Calculated properties

With r2SCAN, averaged at 300 K, we obtain for chalcopyrite ZnGeAs2 an avg. m_h* of 0.30 m_0. Experiment gives it a hole mass of 0.4 m_e (chalcopyrite).
Calculations on Cd2SiO4 (Fddd) with a calculation of effective masses (r2SCAN on HSE06's structure, without spin-orbit coupling) yield an avg. m_h* of 3.80 m_0, an electron DOS mass of 0.32 m_0, a minimum directional electron effective mass of 0.29 m_0, a heaviest principal electron mass of 0.35 m_0, a splitting between the lowest and next conduction bands at the conduction band minimum of 3.74 eV and a hole density-of-states effective mass of 5.45 m_0.